Computed values

compound  space group  system  functional  result
cubic C8 Hf7 Ta1  Fm-3m  -  r²SCAN  calculated E_g 0.00 eV
Ba3SnS5  I4/mcm  -  r²SCAN  formation energy -1.82 eV per atom
orthorhombic B1 Mo1 Ta1  Fmmm  -  r²SCAN  formation energy -0.46 eV per atom
orthorhombic Ni2 Sc3 Zr3  Amm2  -  BEEF-vdW  density ρ 5.40 g/cm^3; energy relative to competing phases 43 meV atom⁻¹; density of states at the Fermi level 1.27 per eV per atom
Tb2SeS  R3m  (01-12) surface  RPBE  ΔE_N (RPBE) -0.82 eV
tetragonal C3 Ca2 Hf3 O2  I4/mmm  -  r²SCAN  formation energy -1.83 eV per atom
N-phase NaNbO3  -  (02-21) surface plane  r2SCAN+rVV10  surface energy γ 1.24 J/m2
monoclinic Gd1 Hf2 N2 O4 Rb3  C2/m  (001) surface plane  r²SCAN  surface energy γ 0.51 J/m2
trigonal Ca1 F6 Sr2  P3_112  (0001) surface plane  r2SCAN+rVV10  IP 8.21 eV
O3-NaScO2  R-3m  -  r2SCAN+rVV10  magnetic moment 0.00 μ_B/atom
cubic C1 Ge1 La3  Pm-3m  -  r2SCAN+rVV10  formation energy -0.48 eV per atom
trigonal Be1 Cu7 Sc4  P-3m1  (10-12) surface plane  r²SCAN  surface energy γ 1.59 J/m2
triclinic Co5 Ni2 Pt5  P-1  (12-1) surface plane  r²SCAN  work function Φ 5.05 eV
monoclinic C2 Nb2 O9  C2/m  -  HSEsol  average volume per atom 13.5 Å3/atom
orthorhombic Mn1 O8 Sb1 Si1  C222_1  -  r2SCAN+rVV10  average volume per atom 15.0 Å3/atom
monoclinic Cs1 Te4  P2_1/c  -  r2SCAN+rVV10  density ρ 5.27 g/cm^3; energy relative to competing phases 0 meV atom⁻¹; cohesive energy 2.64 eV per atom
Ca3Cd(O2)4  R-3  -  HSE  average volume per atom 13.1 Å3/atom
orthorhombic Au1 Bi1 O3  Pbcm  -  the study of doping limits (r2SCAN, against HSE06's band edges)  p-type doping limit above the VBM -1.08 eV; n-type doping limit below the CBM 0.86 eV
rhombohedral Cu15 O8  R-3m  (21-31) surface plane  r²SCAN  surface energy γ 0.81 J/m2
cubic Bi1 K2 Se3 Tl1  P2_13  (100) surface plane  r2SCAN+rVV10  IP 4.26 eV
monoclinic Li1 N4 Si6  Cc  -  r2SCANh  calculated E_g 1.38 eV
Mn2Co8Ir10B  P63/mmc  -  r²SCAN  shear modulus of elasticity 114 GPa; elastic modulus (E) 298 GPa
monoclinic Cd14 Se16 Sn1  Cm  -  r2SCAN+rVV10  average volume per atom 28.4 Å3/atom
HoPt  Cmcm  -  r²SCAN  bulk modulus 116 GPa